Computed values

Crystal & Symmetry & Functional & Density of states at the Fermi energy including spin-orbit interaction [per eV per atom] \\
\hline
TiSnAs & P4/nmm & DFT (r2SCAN) & 0.58 \\
Ir$_4$Ga$_8$B & I4$_1$/acd, #142 & DFT (r2SCAN) & 0.29 \\
Ba$_2$AuAl$_6$Si$_4$ & R-3m, #166 & DFT (r2SCAN) & 0.16 \\
Ca$_2$Ag$_2$Au$_{15}$ & R-3m, #166 & DFT (r2SCAN) & 0.25 \\